At the r2SCAN+U level, Ba3VO5(110) surface (I4/mcm) (outermost layer Ba, subsurface Ba2O2, from the bulk band edges) shows a valence band maximum below the vacuum level of 3.45 eV.
According to HSE06, Sm(SeO3)Cl(001) surface (Pnma) (outermost layer OCl, subsurface Se, from the bulk band edges) (remark: 4f levels left out) has a valence band maximum below the vacuum level of 8.24 eV.